| crystal | symmetry | system | theory | remark | result |
|---|---|---|---|---|---|
| amorphous phase of In-Ga-Zn-O with 4:1:1 cation stoichiometry | - | Zn atom (bonded to 4 O; 3.93 Å from the defect) at an O vacancy holding two H (charge 0; as two H on metals; the missing O was bonded to 3 In; nearest metals In at 2.1 Å, In at 2.2 Å, In at 2.2 Å, In at 3.0 Å and In at 3.4 Å) | DFT (r2SCAN) | not checked against measurements; a learned potential made the glass; with the core hole its sign may differ | initial-state Zn 1s binding-energy shift (relative to its element's mean in the defect-free film) -0.15 eV; initial-state Zn 1s binding-energy shift (relative to the same atom without the defect) 0.15 eV |
| Cu(111) surface under thermal ALD of Cu with [CuI]3 and SiH₄ supplied in turn | - | doses: 10 Pa for 2 s then 100 Pa for 10 s, with 5 s purges | a mean-field microkinetic model on r2SCAN+rVV10//rev-vdW-DF2 (worse than guessing on published processes) | this model missed its lab check; growth may be false or begin too cold, as the functionals may put it too far downhill; no growth of Cu, with solid Si favoured | net Cu growth per cycle (100 °C) 0.00 atoms/nm² |
| the aqueous oxidation of the Ge-Si bond of Ge(SiH3)3-SiH3 (a cluster model of SiGe) by H2O2 with NH3 | - | 3 further explicit waters, etchant at 1 mol/L, its parts already together, multistep oxidation | ωB97M-V/SMD//B3LYP-D4 | this method missed its lab check | electronic energy of the reactant complex relative to the separated reactants -27.6 kJ/mol; electronic energy of the first transition state relative to the separated reactants (Si-O forms) -2.9 kJ/mol; electronic energy of the first intermediate relative to the separated reactants (with the bond whole) -18.1 kJ/mol; electronic energy of the second transition state relative to the separated reactants (Ge-Si breaks) -5.1 kJ/mol; electronic energy of the second intermediate relative to the separated reactants (with the bond broken and nothing in its place) -32.2 kJ/mol; electronic energy of the third transition state relative to the separated reactants (Ge-O forms and O-O breaks) 2.7 kJ/mol |
| α-cristobalite SiO2(101) with 4.9 single silanols per nm² | - | band of the umbrella of CH3 bonded to Si (3 modes per cell) at the reacting site before the step O-SiMe3* + BCl3 → O-BCl2* + SiMe3Cl (earlier: SiMe3(NMe2) binds at O-H and loses NMe2 as HNMe2), 1.6 nm² cell | r2SCAN+rVV10 | not checked against measurements | infrared intensity (per cell, field normal to the surface) 19 km/mol |
| Al2O3 on As-terminated GaAs(001) | - | As atom (bonded to 1 Al at 2.33 Å and 2 Ga at 2.38 to 2.41 Å; 3.8 Å from the defect's centre; 1.1 Å into the GaAs from the interface) at an As dangling bond (backed by two Ga) (charge -1; 0.5 Å into the GaAs from the interface) in a stack | r2SCAN ΔSCF on HSE06 geometries | atoms' shifts narrowly missed their lab check; one small model of the interface | core-level As 3d binding-energy shift (relative to the same atom without the defect) -0.30 eV |
| the reaction CHCHC* → C2H2* + C* on Rh(100) | - | - | optB88-vdW//rev-vdW-DF2 | not checked against measurements | reaction energy (each species adsorbed separately) -1.09 eV |
| a single Au adatom on W(100) | - | - | RPBE | the same calculation in r2SCAN+rVV10 missed its lab check on barriers | hopping diffusion barrier in the easiest direction 0.250 eV; hopping diffusion barrier in the second easiest direction 0.385 eV |
| single interstitial Ni atom in a-Y₂Si₂O₇ | - | q = 0 e, averaged over the simulation cells | r2SCAN+rVV10 on r2SCAN geometries | not checked against measurements; a learned potential made the glass; may be too low, as a lower state was found | barrier to migrate 10 Å from its lowest site 1.76 eV |
| reaction of Sn(CH₃)F₃ with HF to form SnF₄ and CH₄ in the gas phase | - | - | r2SCAN-D4//ωB97X-D3(BJ) | the same calculation in ωB97M-V missed its lab check on activation energies | activation enthalpy at 298 K (from separated reactants, singlet path) 93.0 kJ/mol |
| β-Si₃N₄(10-10) (NH₂: 4.5 nm⁻², NH: 4.5 nm⁻²) | - | etch step (*N)2SiF2 + HF(g) → (*N)SiF3 + *NH (HF breaking the Si-N back bond; once the site has reacted with 1 HF), cell area 1.32 nm² | HSE06-D3(BJ)//r2SCAN+rVV10 | r2SCAN+rVV10 missed its lab check on barriers | activation barrier (from the adsorbed state) 1.98 eV; transition-state energy (relative to the separated reactants) 1.11 eV; reverse barrier 2.15 eV |
| a-Ga-Zn-O (cation ratio Ga:Zn = 2:1) | - | O atom (neighbours Ga at 1.87 Å (which has 5 O), Zn at 1.87 Å (3 O), Zn at 1.93 Å (4 O)), undefected host, quenched structure no. 2, broadening width 1 eV, energies corrected to reproduce the experimental peak in ZnO | r2SCAN with a full core hole | not checked against measurements; a learned potential made the glass | peak cross-section of the O K-edge absorption (1st of 3 peaks) 0.91 Mb; peak cross-section of the O K-edge absorption (2nd of 3 peaks) 0.84 Mb; peak cross-section of the O K-edge absorption (3rd of 3 peaks) 0.62 Mb |
| Ge-O bond breaking by HF₂⁻(aq) in GeO₂ modeled as a GeF₃-OGe(OH)₃ cluster | - | 1 M etchant, 3 more waters treated explicitly, associative channel | ωB97M-V/C-PCM//B3LYP-D4 | this method missed its lab check; the change with temperature is unreliable | log10 of the Eyring rate per bond in s⁻¹ (80 °C, 1 mol/L of etchant) 5.4 |
| tetragonal Hf₂Si | I4/mcm, #140 | O interstitial defect complexed with a Hf monovacancy | DFT (r2SCAN) | not checked against measurements | formation energy relative to that of O's most stable site (extreme Hf-rich limit, where a native defect costs no energy) 4.61 eV; formation energy relative to that of O's most stable site (extreme Si-rich limit, where a native defect costs no energy) 2.39 eV; formation energy relative to that of O's most stable site (chemical potentials midway between their two extremes) 3.50 eV |
| amorphous silicon nitride with excess silicon and 13 at.% incorporated H (SiN:H, simulated as Si₅₂N₅₆H₁₆) | - | reaction Si-H + NH3 → Si-NH2 + H2 of one molecule with one Si-H bond, local environment of one 1.48 Å bond selected for an energetically low transition state: target Si linked to 1 H and 3 N, outgoing H to 1 Si | r2SCAN+rVV10 | this method missed its lab check on reaction energies; the glass is a bond-switching model | free energy of reaction (each gas at 1 bar, with the by-product removed to the gas, 25 °C) -0.67 eV; free energy of reaction (each gas at 1 bar, with the by-product removed to the gas, 400 °C) -0.55 eV; free energy of reaction (each gas at 1 bar, with the by-product removed to the gas, 900 °C) -0.45 eV |
| amorphous Ga₂O₃ | - | Ga atom (neighbours O at 1.84, 1.88 and 1.98 Å; H at 1.61 and 1.78 Å; nearest metal Ga at 3.06 Å; 1.58 Å from the defect) at an O vacancy holding two H (charge 0; as two H on metals; the missing O was bonded to 3 Ga; nearest metals Ga at 1.6 Å, Ga at 2.0 Å, Ga at 2.1 Å, Ga at 3.0 Å and Ga at 3.6 Å) | DFT (r2SCAN) | not checked against measurements; a learned potential made the glass; with the core hole its sign may differ | initial-state Ga 1s binding-energy shift (relative to its element's mean in the defect-free film) 0.15 eV; initial-state Ga 1s binding-energy shift (relative to the same atom without the defect) 0.26 eV |
| HfZrO₄ | Pc, #7 | Sc atom occupying a Hf lattice site complexed with a Si atom occupying a Hf lattice site, polar orthorhombic phase, Hf and Zr in alternate (001) planes, charge 0, spin 1/2, about C1 symmetry, nucleus: Zr with 7 O at 2.01 to 2.50 Å, 2.5 Å from the atom with the most spin | hybrid DFT (HSE06) | a lower, rearranged state exists; the isotropic part is numerically unsure by about 3 MHz; the isotropic part lacks core polarization | isotropic ⁹¹Zr hyperfine coupling a 2.40 MHz |
| Al8SbAs7 | F-43m | N on Sb's site, an ordered alloy | DD-RSH-CAM | - | distance from the N atom to its nearest neighbour, Al (charge 0) 2.01 Å; displacement of the N atom from the lattice site (charge 0) 0.00 Å |
| amorphous indium gallium zinc oxide (In:Ga:Zn = 2:3:1 in atomic ratio) with interstitial oxygen | - | - | HSE06 (relaxed in HSE06) | a learned potential made the glass; not checked against measurements, and a related check on crystals missed | standard deviation over sites of the effective correlation energy U 0.42 eV |
| amorphous HfAl2O5 | - | reaction Hf-O + HCl → Hf-Cl + H-O of one molecule with one Hf-O bond, mean over 3 typical bonds | PBE0-D3(BJ) on r2SCAN+rVV10 geometries | the same calculation in r2SCAN+rVV10 missed its lab check on reaction energies; a learned potential made the glass; the search is unsure in glasses with a metal; many such bonds gave no path; at some sites the attacked bond doesn't fully break | reaction energy (from the free gas and the empty glass, negative if favourable) 1.45 eV |
| a-In-Ga-O (cation ratio In:Ga = 2:1) | - | O atom (bonded to 3 In and 1 Ga; 3.79 Å from the defect) at interstitial H (charge -1; as a hydroxyl; nearest metals In at 2.5 Å, In at 2.7 Å, In at 2.7 Å, In at 2.7 Å and In at 2.8 Å) | DFT (r2SCAN) | not checked against measurements; a learned potential made the glass; metals trap two of the electrons, and in HSE06 such forms are almost never as stable as charge +1; includes a lasting rearrangement of the glass; without the cell's charged background, about 0.2 eV higher per unit of positive charge; with the core hole its sign may differ | initial-state O 1s binding-energy shift (relative to its element's mean in the defect-free film) 0.36 eV; initial-state O 1s binding-energy shift (relative to the same atom without the defect) 0.34 eV |
| cubic PtAl₂ | Fm-3m, #225 | vacancy-assisted Au migration, substitutional on the Al site, paired with an Al vacancy, chemical potentials limited by the elemental phases or spontaneous vacancy formation, competing compounds neglected | DFT (r2SCAN) | this method missed its lab check; an upper bound; diffusion in real samples may be far faster | activation energy of diffusion with equilibrium vacancies (Pt-rich) 1.88 eV; activation energy of diffusion with equilibrium vacancies (Al-rich) 3.33 eV |
| orthorhombic MoN | Pnma, #62 | vacancy-assisted Nb migration, Mo-site substitution plus Mo vacancy, b < c < a cell convention | DFT (r2SCAN) | - | Bader charge of Nb (at the transition state) 1.83 e; magnetic moment of Nb (at the transition state) 0.01 μB; relaxation volume (at the transition state) 0.2 Å³; shortest Nb-N distance (at the transition state) 2.14 Å; shortest Nb-Mo distance (at the transition state) 2.68 Å |
| bare Mo(110) | - | band of the S-C stretch of CH2 bonded to C and S (one mode per cell) at the reacting site after the step EtSH → SEt* + H* (EtSH dissociates at a bond to H), 1.1 nm² cell | DFT-PBEsol | not checked against measurements; the product may have lower forms | infrared intensity (per cell, field normal to the surface) 1.3 km/mol |
| amorphous Ga-Zn oxide (Ga:Zn = 1:1) | - | O atom (of a hydroxyl; neighbours Ga at 1.89 Å (which has 4 O), Ga at 1.92 Å (4 O); H at 0.982 Å; 0.98 Å from the defect) at interstitial H (charge +1; as a hydroxyl; nearest metals Ga at 2.4 Å, Ga at 2.5 Å, Ga at 2.6 Å, Zn at 2.9 Å and Zn at 3.1 Å) | HSE06 ΔSCF on r2SCAN geometries | a learned potential made the glass; includes a lasting rearrangement of the glass; without the cell's charged background, about 0.2 eV higher per unit of positive charge | core-level O 1s binding-energy shift (relative to its element's mean in the defect-free film) 1.92 eV |